Computed values

PBEsol + Boltzmann transport with a constant mean free path run on SnNb3S6 (space group P63/mcm), r2SCAN structure (remark: not checked against measurements) finished: Δρ⊥/ρ0 (orbital, averaged over three axes, Bλ = 100 T·nm) = 2.2 %, Δρ⊥/ρ0 (orbital, averaged over three axes, Bλ = 1000 T·nm) = 58 %, longitudinal orbital magnetoresistance Δρ/ρ at Bℓ = 100 T nm, averaged over three axes = 0.25 %, longitudinal orbital magnetoresistance Δρ/ρ at Bℓ = 1000 T nm, averaged over three axes = 1.4 %
PBEsol + Boltzmann transport with a constant mean free path run on orthorhombic SrAg₂ (space group Imma, no. 74), r2SCAN-optimized geometry with lattice parameters a < b < c (remark: not checked against measurements) finished: Δρ⊥/ρ0 (orbital, averaged over three axes, Bλ = 100 T·nm) = 2.2 %, Δρ⊥/ρ0 (orbital, averaged over three axes, Bλ = 1000 T·nm) = 51 %, longitudinal orbital magnetoresistance Δρ/ρ at Bℓ = 100 T nm, averaged over three axes = 1.2 %, longitudinal orbital magnetoresistance Δρ/ρ at Bℓ = 1000 T nm, averaged over three axes = 18 %
r²SCAN + Boltzmann transport with a constant mean free path run on Heusler ScNi2Sn (space group Fm-3m), r2SCAN structure (remark: not checked against measurements) finished: Δρ⊥/ρ0 (orbital, averaged over three axes, Bλ = 100 T·nm) = 1.4 %, Δρ⊥/ρ0 (orbital, averaged over three axes, Bλ = 1000 T·nm) = 34 %, longitudinal orbital magnetoresistance Δρ/ρ at Bℓ = 100 T nm, averaged over three axes = 0.79 %, longitudinal orbital magnetoresistance Δρ/ρ at Bℓ = 1000 T nm, averaged over three axes = 15 %
HSE06 + Boltzmann transport with a constant mean free path run on hexagonal LaRh₃ (space group P6₃/mmc, no. 194), cell and coordinates from the r²SCAN meta-GGA (remark: not checked against measurements) finished: Δρ⊥/ρ0 (orbital, averaged over three axes, Bλ = 100 T·nm) = 4.7 %, Δρ⊥/ρ0 (orbital, averaged over three axes, Bλ = 1000 T·nm) = 78 %, longitudinal orbital magnetoresistance Δρ/ρ at Bℓ = 100 T nm, averaged over three axes = 1.7 %, longitudinal orbital magnetoresistance Δρ/ρ at Bℓ = 1000 T nm, averaged over three axes = 18 %
r²SCAN + SOC + Boltzmann transport with a constant mean free path run on orthorhombic CaAuIn (space group Pnma, no. 62), r2SCAN-relaxed structure, b < a < c (remark: not checked against measurements) finished: Δρ⊥/ρ0 (orbital, averaged over three axes, Bλ = 100 T·nm) = 2.5 %, Δρ⊥/ρ0 (orbital, averaged over three axes, Bλ = 1000 T·nm) = 51 %, longitudinal orbital magnetoresistance Δρ/ρ at Bℓ = 100 T nm, averaged over three axes = 0.69 %, longitudinal orbital magnetoresistance Δρ/ρ at Bℓ = 1000 T nm, averaged over three axes = 15 %
r²SCAN + SOC + Boltzmann transport with a constant mean free path run on hexagonal Ba₃CrN₃ (space group P6₃/m, no. 176), cell and coordinates from the r²SCAN meta-GGA (remark: not checked against measurements; the structure isn't fully relaxed) finished: Δρ⊥/ρ0 (orbital, averaged over three axes, Bλ = 100 T·nm) = 2.7 %, Δρ⊥/ρ0 (orbital, averaged over three axes, Bλ = 1000 T·nm) = 57 %, longitudinal orbital magnetoresistance Δρ/ρ at Bℓ = 100 T nm, averaged over three axes = 1.6 %, longitudinal orbital magnetoresistance Δρ/ρ at Bℓ = 1000 T nm, averaged over three axes = 14 %
HSE06 + Boltzmann transport with a constant mean free path run on cubic perovskite BaNbO3 (space group Pm-3m), r2SCAN structure (remark: not checked against measurements) finished: Δρ⊥/ρ0 (orbital, averaged over three axes, Bλ = 100 T·nm) = 0.42 %, Δρ⊥/ρ0 (orbital, averaged over three axes, Bλ = 1000 T·nm) = 13 %, longitudinal orbital magnetoresistance Δρ/ρ at Bℓ = 100 T nm, averaged over three axes = 0.18 %, longitudinal orbital magnetoresistance Δρ/ρ at Bℓ = 1000 T nm, averaged over three axes = 2.3 %
HSE06 + Boltzmann transport with a constant mean free path run on orthorhombic TiPdSi (space group Pnma, no. 62), r2SCAN-relaxed structure, b < a < c (remark: not checked against measurements) finished: Δρ⊥/ρ0 (orbital, averaged over three axes, Bλ = 100 T·nm) = 5.4 %, Δρ⊥/ρ0 (orbital, averaged over three axes, Bλ = 1000 T·nm) = 230 %, longitudinal orbital magnetoresistance Δρ/ρ at Bℓ = 100 T nm, averaged over three axes = 0.99 %, longitudinal orbital magnetoresistance Δρ/ρ at Bℓ = 1000 T nm, averaged over three axes = 20 %
LAK + Boltzmann transport with a constant mean free path run on tetragonal Hf₃Si₂ (space group P4/mbm, no. 127), cell and coordinates from the r²SCAN meta-GGA (remark: not checked against measurements) finished: Δρ⊥/ρ0 (orbital, averaged over three axes, Bλ = 100 T·nm) = 0.85 %, Δρ⊥/ρ0 (orbital, averaged over three axes, Bλ = 1000 T·nm) = 29 %, longitudinal orbital magnetoresistance Δρ/ρ at Bℓ = 100 T nm, averaged over three axes = 0.56 %, longitudinal orbital magnetoresistance Δρ/ρ at Bℓ = 1000 T nm, averaged over three axes = 10 %
r²SCAN + SOC + Boltzmann transport with a constant mean free path run on B1 ScSe, cell and coordinates from the r²SCAN meta-GGA (remark: not checked against measurements; the lattice has imaginary phonons at 295 K in one or more functionals) finished: Δρ⊥/ρ0 (orbital, averaged over three axes, Bλ = 100 T·nm) = 0.67 %, Δρ⊥/ρ0 (orbital, averaged over three axes, Bλ = 1000 T·nm) = 12 %, longitudinal orbital magnetoresistance Δρ/ρ at Bℓ = 100 T nm, averaged over three axes = 0.40 %, longitudinal orbital magnetoresistance Δρ/ρ at Bℓ = 1000 T nm, averaged over three axes = 3.3 %
LAK + Boltzmann transport with a constant mean free path run on tetragonal CsCu₄S₃ (space group P4/mmm, no. 123), cell and coordinates from the r²SCAN meta-GGA (remark: not checked against measurements) finished: Δρ⊥/ρ0 (orbital, averaged over three axes, Bλ = 100 T·nm) = 1.4 %, Δρ⊥/ρ0 (orbital, averaged over three axes, Bλ = 1000 T·nm) = 46 %, longitudinal orbital magnetoresistance Δρ/ρ at Bℓ = 100 T nm, averaged over three axes = 0.41 %, longitudinal orbital magnetoresistance Δρ/ρ at Bℓ = 1000 T nm, averaged over three axes = 7.3 %
PBEsol + Boltzmann transport with a constant mean free path run on cubic YPt₂ (space group Fd3̄m, no. 227), cell and coordinates from the r²SCAN meta-GGA (remark: not checked against measurements) finished: Δρ⊥/ρ0 (orbital, averaged over three axes, Bλ = 100 T·nm) = 1.3 %, Δρ⊥/ρ0 (orbital, averaged over three axes, Bλ = 1000 T·nm) = 50 %, longitudinal orbital magnetoresistance Δρ/ρ at Bℓ = 100 T nm, averaged over three axes = 0.38 %, longitudinal orbital magnetoresistance Δρ/ρ at Bℓ = 1000 T nm, averaged over three axes = 8.4 %
r²SCAN + Boltzmann transport with a constant mean free path run on ScPtZn (space group Cmcm), r2SCAN structure, axes a < c < b (remark: not checked against measurements) finished: Δρ⊥/ρ0 (orbital, averaged over three axes, Bλ = 100 T·nm) = 1.4 %, Δρ⊥/ρ0 (orbital, averaged over three axes, Bλ = 1000 T·nm) = 35 %, longitudinal orbital magnetoresistance Δρ/ρ at Bℓ = 100 T nm, averaged over three axes = 0.70 %, longitudinal orbital magnetoresistance Δρ/ρ at Bℓ = 1000 T nm, averaged over three axes = 19 %
r²SCAN + Boltzmann transport with a constant mean free path run on YAg2In (space group Fm-3m), r2SCAN structure (remark: not checked against measurements) finished: Δρ⊥/ρ0 (orbital, averaged over three axes, Bλ = 100 T·nm) = 1.7 %, Δρ⊥/ρ0 (orbital, averaged over three axes, Bλ = 1000 T·nm) = 54 %, longitudinal orbital magnetoresistance Δρ/ρ at Bℓ = 100 T nm, averaged over three axes = 1.0 %, longitudinal orbital magnetoresistance Δρ/ρ at Bℓ = 1000 T nm, averaged over three axes = 16 %
r²SCAN + Boltzmann transport with a constant mean free path run on 6R-CaSi₂ (space group R3̄m, no. 166), cell and coordinates from the r²SCAN meta-GGA (remark: not checked against measurements) finished: Δρ⊥/ρ0 (orbital, averaged over three axes, Bλ = 100 T·nm) = 0.52 %, Δρ⊥/ρ0 (orbital, averaged over three axes, Bλ = 1000 T·nm) = 29 %, longitudinal orbital magnetoresistance Δρ/ρ at Bℓ = 100 T nm, averaged over three axes = 0.12 %, longitudinal orbital magnetoresistance Δρ/ρ at Bℓ = 1000 T nm, averaged over three axes = 3.4 %
PBEsol + Boltzmann transport with a constant mean free path run on C15 LaPt₂, cell and coordinates from the r²SCAN meta-GGA (remark: not checked against measurements) finished: Δρ⊥/ρ0 (orbital, averaged over three axes, Bλ = 100 T·nm) = 1.8 %, Δρ⊥/ρ0 (orbital, averaged over three axes, Bλ = 1000 T·nm) = 67 %, longitudinal orbital magnetoresistance Δρ/ρ at Bℓ = 100 T nm, averaged over three axes = 0.62 %, longitudinal orbital magnetoresistance Δρ/ρ at Bℓ = 1000 T nm, averaged over three axes = 14 %
HSE06 + Boltzmann transport with a constant mean free path run on Pt3Sb2 (space group Ibam), r2SCAN structure, axes c < a < b (remark: not checked against measurements) finished: Δρ⊥/ρ0 (orbital, averaged over three axes, Bλ = 100 T·nm) = 2.4 %, Δρ⊥/ρ0 (orbital, averaged over three axes, Bλ = 1000 T·nm) = 65 %, longitudinal orbital magnetoresistance Δρ/ρ at Bℓ = 100 T nm, averaged over three axes = 0.88 %, longitudinal orbital magnetoresistance Δρ/ρ at Bℓ = 1000 T nm, averaged over three axes = 17 %
r²SCAN + SOC + Boltzmann transport with a constant mean free path run on cubic Au₂HfAl (space group Fm3̄m, no. 225), cell and coordinates from the r²SCAN meta-GGA (remark: not checked against measurements; the lattice has imaginary phonons at 295 K in one or more functionals) finished: Δρ⊥/ρ0 (orbital, averaged over three axes, Bλ = 100 T·nm) = 0.35 %, Δρ⊥/ρ0 (orbital, averaged over three axes, Bλ = 1000 T·nm) = 6.7 %, longitudinal orbital magnetoresistance Δρ/ρ at Bℓ = 100 T nm, averaged over three axes = 0.19 %, longitudinal orbital magnetoresistance Δρ/ρ at Bℓ = 1000 T nm, averaged over three axes = 5.3 %
r²SCAN + SOC + Boltzmann transport with a constant mean free path run on hexagonal CaPdPb (space group P6̄2m, no. 189), cell and coordinates from the r²SCAN meta-GGA (remark: not checked against measurements) finished: Δρ⊥/ρ0 (orbital, averaged over three axes, Bλ = 100 T·nm) = 1.1 %, Δρ⊥/ρ0 (orbital, averaged over three axes, Bλ = 1000 T·nm) = 30 %, longitudinal orbital magnetoresistance Δρ/ρ at Bℓ = 100 T nm, averaged over three axes = 0.33 %, longitudinal orbital magnetoresistance Δρ/ρ at Bℓ = 1000 T nm, averaged over three axes = 7.1 %
LAK + Boltzmann transport with a constant mean free path run on rhombohedral Ca₃Pd₂ (space group R3̄, no. 148), cell and coordinates from the r²SCAN meta-GGA (remark: not checked against measurements) finished: Δρ⊥/ρ0 (orbital, averaged over three axes, Bλ = 100 T·nm) = 3.7 %, Δρ⊥/ρ0 (orbital, averaged over three axes, Bλ = 1000 T·nm) = 90 %, longitudinal orbital magnetoresistance Δρ/ρ at Bℓ = 100 T nm, averaged over three axes = 2.2 %, longitudinal orbital magnetoresistance Δρ/ρ at Bℓ = 1000 T nm, averaged over three axes = 44 %
PBEsol + Boltzmann transport with a constant mean free path run on tetragonal BaPd₂Sb₂ (space group I4/mmm, no. 139), cell and coordinates from the r²SCAN meta-GGA (remark: not checked against measurements; without dispersion, so weakly bound layers or chains may lie too far apart) finished: Δρ⊥/ρ0 (orbital, averaged over three axes, Bλ = 100 T·nm) = 0.81 %, Δρ⊥/ρ0 (orbital, averaged over three axes, Bλ = 1000 T·nm) = 24 %, longitudinal orbital magnetoresistance Δρ/ρ at Bℓ = 100 T nm, averaged over three axes = 0.19 %, longitudinal orbital magnetoresistance Δρ/ρ at Bℓ = 1000 T nm, averaged over three axes = 7.3 %
r²SCAN + Boltzmann transport with a constant mean free path run on Sr5Al9 (space group R-3m), r2SCAN structure (remark: not checked against measurements) finished: Δρ⊥/ρ0 (orbital, averaged over three axes, Bλ = 100 T·nm) = 3.6 %, Δρ⊥/ρ0 (orbital, averaged over three axes, Bλ = 1000 T·nm) = 100 %, longitudinal orbital magnetoresistance Δρ/ρ at Bℓ = 100 T nm, averaged over three axes = 2.0 %, longitudinal orbital magnetoresistance Δρ/ρ at Bℓ = 1000 T nm, averaged over three axes = 32 %
PBEsol + Boltzmann transport with a constant mean free path run on cubic LaAg₂In (space group Fm3̄m, no. 225), cell and coordinates from the r²SCAN meta-GGA (remark: not checked against measurements; the lattice has imaginary phonons at 295 K in one or more functionals) finished: Δρ⊥/ρ0 (orbital, averaged over three axes, Bλ = 100 T·nm) = 1.7 %, Δρ⊥/ρ0 (orbital, averaged over three axes, Bλ = 1000 T·nm) = 65 %, longitudinal orbital magnetoresistance Δρ/ρ at Bℓ = 100 T nm, averaged over three axes = 0.54 %, longitudinal orbital magnetoresistance Δρ/ρ at Bℓ = 1000 T nm, averaged over three axes = 13 %
r²SCAN + SOC + Boltzmann transport with a constant mean free path run on tetragonal LaCu₄P₃ (space group P4/nmm, no. 129), cell and coordinates from the r²SCAN meta-GGA (remark: not checked against measurements) finished: Δρ⊥/ρ0 (orbital, averaged over three axes, Bλ = 100 T·nm) = 4.0 %, Δρ⊥/ρ0 (orbital, averaged over three axes, Bλ = 1000 T·nm) = 73 %, longitudinal orbital magnetoresistance Δρ/ρ at Bℓ = 100 T nm, averaged over three axes = 0.94 %, longitudinal orbital magnetoresistance Δρ/ρ at Bℓ = 1000 T nm, averaged over three axes = 11 %